{"formula": "InP (indium phosphide)", "sg": "F4̄3m", "case": "[211] tensile deformation with full transverse and shear relaxation", "xc": "r²SCAN", "length of the most stretched In–P bond at 12.5% tensile strain [Å]": 2.727, "length of the most stretched In–P bond at 15% tensile strain [Å]": 2.781, "length of the most stretched In–P bond at 17.5% tensile strain [Å]": 2.846, "length of the most stretched In–P bond at 20% tensile strain [Å]": 2.935, "length of the most stretched In–P bond at 21.2% tensile strain [Å]": 2.979, "length of the most stretched In–P bond at 22.5% tensile strain [Å]": 3.056}